Simulation summary

- ScGa2Al3N6 (No. 8): r²SCAN (remark: doubtful: it includes the strain energy of another functional's geometry) enthalpy of formation -1.27 eV/atom